- LaSr3Pd (I4mm, no. 107): WC electronic density of states near the Fermi level (within about 0.2 eV) 1.055 states/eV per atom